## Pd2GeSi (P2_1), (1 0 0)-oriented surface, t_film = 14.8 Å
PBEsol results
work function: 4.6 eV

## TaTiSi2, (010) film, about 10 Å thick (on the ordered crystal's own axes)
r²SCAN results
work function: 4.2 eV

## MoSiC2 (R3m), (11-20)-oriented surface, t_film = 9.3 Å
RPBE results
work function: 4.4 eV

## CoFe (Cmmm), (0 1 0)-oriented surface, t_film = 8.1 Å
PBE results
work function: 4.9 eV

## Ta2Te3S, two-dimensional structure
revPBE results
work function: 4.9 eV

## Au, (1 1 1)-oriented surface, t_film = 18.8 Å
PBE+D3(BJ) results
work function: 5.2 eV
observed: work function = 5.26 eV (fcc, single crystal, (111) face)

## CuSe2 (Pnnm), (100) surface, 7.6 Å film
PBE results
work function: 5.0 eV

## Cs2GeI6 (Fm-3m), (1 1 1)-oriented surface, t_film = 13.1 Å
PBEsol results
work function: 5.5 eV

## TaWMoS6 (Cm), two-dimensional structure, layer number N = 1
rVV10 results
work function: 5.9 eV

## Ni4InSb (P-6m2), (11-20)-oriented surface, t_film = 4.2 Å
PBE results
work function: 4.5 eV

## β-NiAs2, (0 0 1)-oriented surface, t_film = 7.1 Å
r²SCAN results
work function: 5.0 eV

## CoPdNi (I4mm), (1 1 0)-oriented surface, t_film = 7.3 Å
PBE results
work function: 4.6 eV

## Au2InSn (Pmn21), (100) surface, 6.1 Å film
PBE results
work function: 4.2 eV

## TaNbC, (11-20)-cut slab, ca. 9 Å thick, outermost tantalum exchanged for hafnium
PBE results
work function: 3.2 eV

## Hf2V2CN3 (C2/m), (0 1 0)-oriented surface, t_film = 6.1 Å
LDA results
work function: 3.6 eV

## TaC (P6_3mc), (10-10)-oriented surface, t_film = 11.8 Å
PBEsol results
work function: 4.8 eV
observed: TaC (Fm-3m): work function = 3.7 eV (approximate, in vacuum)

## InGaSe3, Pb_{In} in a sheet, 14.3% Pb doping
PBE results
remark: doubtful
work function: 5.7 eV

## γ-TiCu (P4/nmm), (1 0 0)-oriented surface, t_film = 9.4 Å
PBE results
work function: 3.6 eV

## As (Cmce), two-dimensional structure, 2 ML
PBE+D3(BJ) results
work function: 4.1 eV
observed: As (R-3m): work function = 4.79 eV (photoelectric)

## Ti3SeS2 (Cm), (0 1 0)-oriented surface, t_film = 6.5 Å
PBEsol results
remark: doubtful
work function: 3.9 eV

## Ta2W2Mo (Cm), (010) surface, 6.7 Å film
r²SCAN+rVV10 results
work function: 4.9 eV

## Bi3SbSeTe5, neutral Se-on-Bi antisite (site 1 of 3) in a sheet, 20-atom cell
r²SCAN results
remark: doubtful
work function: 5.3 eV

## MoReS2Se2 (Cm), two-dimensional structure, 2 ML
LDA results
remark: doubtful
work function: 4.7 eV

## HfTe2 (P-3m1), two-dimensional structure, 3 ML
PBE+D3(BJ) results
work function: 4.8 eV